Simulation summary

We ran rev-vdW-DF2 on Br2* ⟶ 2 Br* on Al3Ti(110) with Al termination (remark: this method missed its lab check; no saddle, as the path falls straight to the products; a reactant or product has no intact minimum) and found that its energy of the proposed path's top relative to the gas-phase reactant is -1.79 eV. We ran optB88-vdW//rev-vdW-DF2 on the reaction Zn(Me-amd)(C2H5)* → Zn(C2H5)* + Me-amd* on Ru(0001) (Me-amd: N,N'-dimethylacetamidinate) (remark: the same calculation in rev-vdW-DF2 missed its lab check; no saddle, as the path falls straight to the products; a reactant or product has no intact minimum) and found that its energy of the proposed path's top relative to the gas-phase reactant is -3.26 eV. We ran optB88-vdW//rev-vdW-DF2 on SiH2Cl2(ads) → SiHCl2(ads) + H(ads) on the Ir(111) surface (remark: the same calculation in rev-vdW-DF2 missed its lab check; it probably has a faster way to split; no saddle, as the path falls straight to the products; a reactant or product has no intact minimum) and found that its energy of the proposed path's top relative to the gas-phase reactant is -1.13 eV. When the elementary step I2* → 2I* on the W(110) surface is calculated with RPBE//rev-vdW-DF2 (remark: no saddle, as the path falls straight to the products; a reactant or product has no intact minimum), the energy of the proposed path's top relative to the gas-phase reactant is -3.42 eV.